compound, space group, case, method, remark, result
tetragonal NbP, No. 109, "unsupported (100) film with a thickness of 1.17 nm, made, thickness 7 ML, temperature 300 K, current direction [010], resolved by atomic-sphere weights", r²SCAN, "magnetic here, unlike the bulk, perhaps spuriously; functionals differ widely on its moments", fraction of the ballistic conductance carried by layer 1 from the top (Nb/P) 20.4 %; fraction of the ballistic conductance carried by layer 2 from the top (Nb/P) 12.7 %; fraction of the ballistic conductance carried by layer 3 from the top (Nb/P) 12.5 %; fraction of the ballistic conductance carried by layer 4 from the top (Nb/P) 8.8 %
cubic PtAl, No. 198, "free-standing wire, 1.09 nm across and running along [111],, longitudinal transport at 300 K, one 54-atom Al27Pt27 unit per period, from projections onto atom-centered spheres", r²SCAN, partly reconstructed from the ideal cut; the k-mesh may miscount a channel, ballistic conductance fraction at undercoordinated sites 80.0 %